Computed values

compound & space group & case & functional & remark & result \\
\hline
BPTa2 & R-3m, no. 166 & - & DFT-PBEsol & - & average DOS within approximately ±0.2 eV of the Fermi level 0.373 states/eV per atom; mean magnitude of the group velocity on the Fermi surface 4.511 10⁵ m/s; polycrystalline shear modulus in the Voigt-Reuss-Hill approximation 132.3 GPa; E_Hill 330.9 GPa; C11 386.3 GPa; C12 110.6 GPa \\
ordered NiGe0.5Si0.5 & - & slab cut parallel to the (100) plane, t ≈ 9 Å, outermost Ge atoms replaced with Pt & DFT (LDA) & - & average DOS within approximately ±0.2 eV of the Fermi level 0.479 states/eV per atom \\
NiAs2 & - & (111) film, about 10 Å thick, with Bi for the outermost As & revPBE & - & average DOS within approximately ±0.2 eV of the Fermi level 0.654 states/eV per atom \\
K2Ba3Sr3 & R3m & - & DFT-PBE & - & average DOS within approximately ±0.2 eV of the Fermi level 1.417 states/eV per atom \\
Ru & Fm-3m & (111) surface, 6.5 Å film & revPBE & - & average DOS within approximately ±0.2 eV of the Fermi level 0.946 states/eV per atom \\
MnP-type PdSi & Pnma & (010) surface, 5.2 Å film & DFT-PBEsol & - & average DOS within approximately ±0.2 eV of the Fermi level 0.384 states/eV per atom \\
Heusler Ag2InLi & Fm-3m, no. 225 & - & DFT (r2SCAN) & - & average DOS within approximately ±0.2 eV of the Fermi level 0.275 states/eV per atom; mean magnitude of the group velocity on the Fermi surface 12.79 10⁵ m/s \\
NbPScTe2 & R3m, no. 160 & freestanding sheet, 2L & PBE+D3(BJ) & - & average DOS within approximately ±0.2 eV of the Fermi level 0.703 states/eV per atom \\
AlCoCu & F-43m, no. 216 & (110) face, slab thickness = 7.9 Å & DFT-PBEsol & doubtful: the cells may differ in a second way, such as a distortion that only some of them made, so their differences needn't come from the stated change & average DOS within approximately ±0.2 eV of the Fermi level 0.890 states/eV per atom; near-EF spin polarization -36.63 %; maximum local spin moment 1.396 μ_B \\
O4TiV & Cmmm, no. 65 & (100) face, slab thickness = 13.0 Å & DFT-PBE & - & average DOS within approximately ±0.2 eV of the Fermi level 0.268 states/eV per atom; near-EF spin polarization 99.01 %; maximum local spin moment 0.972 μ_B \\
MoSi6W2 & C2/m, no. 12 & (001) face, slab thickness = 13.4 Å & WC & - & average DOS within approximately ±0.2 eV of the Fermi level 0.414 states/eV per atom \\
Mg2Zn & C2/c, no. 15 & (110) face, slab thickness = 8.6 Å & DFT-PBE & - & average DOS within approximately ±0.2 eV of the Fermi level 0.477 states/eV per atom \\
FeRh & - & (110) film, about 10 Å thick, with In for the outermost Fe & DFT-PBE & - & average DOS within approximately ±0.2 eV of the Fermi level 0.657 states/eV per atom; near-EF spin polarization -45.88 %; maximum local spin moment 3.222 μ_B \\
Al3Cu & P4/mmm, no. 123 & (110) face, slab thickness = 5.9 Å & DFT-PBEsol & doubtful: the k-mesh, or the interpolation on it, may be too coarse & average DOS within approximately ±0.2 eV of the Fermi level 0.459 states/eV per atom \\
TiAl2 & Cmmm & (010) surface, 18.2 Å film & revPBE & - & average DOS within approximately ±0.2 eV of the Fermi level 0.459 states/eV per atom \\
IrRu & P4/mmm, no. 123 & (110) face, slab thickness = 5.7 Å & DFT (LDA) & - & average DOS within approximately ±0.2 eV of the Fermi level 1.434 states/eV per atom \\
InTe & - & (110) film, about 13 Å thick, with Pb for the outermost In & revPBE & - & average DOS within approximately ±0.2 eV of the Fermi level 0.333 states/eV per atom \\
FeSe & P63mc & (10-10) surface, 6.8 Å film & DFT-PBE & not the ground state & average DOS within approximately ±0.2 eV of the Fermi level 1.014 states/eV per atom; near-EF spin polarization -26.29 %; maximum local spin moment 1.710 μ_B \\
O4TiW & Pmma, no. 51 & (100) face, slab thickness = 7.9 Å & DFT (LDA) & - & average DOS within approximately ±0.2 eV of the Fermi level 0.268 states/eV per atom \\
rhodium germanide (RhGe) & Pnma, no. 62 & (001) face, slab thickness = 6.5 Å & DFT-PBE & - & average DOS within approximately ±0.2 eV of the Fermi level 0.355 states/eV per atom \\
CsY & - & slab cut parallel to the (10-10) plane, t ≈ 8 Å, outermost Cs atoms replaced with Rb & DFT (LDA) & - & average DOS within approximately ±0.2 eV of the Fermi level 1.676 states/eV per atom \\
As2CrFe & Pmc2_1, no. 26 & (010) face, slab thickness = 6.0 Å & DFT-PBEsol & - & average DOS within approximately ±0.2 eV of the Fermi level 0.822 states/eV per atom; near-EF spin polarization -13.49 %; maximum local spin moment 2.007 μ_B \\
Ga & - & (0001) film, about 12 Å thick & DFT-PBEsol & - & average DOS within approximately ±0.2 eV of the Fermi level 0.463 states/eV per atom \\
silver (Ag) & - & - & DFT (LDA) & - & average DOS within approximately ±0.2 eV of the Fermi level 0.276 states/eV per atom; mean magnitude of the group velocity on the Fermi surface 13.85 10⁵ m/s \\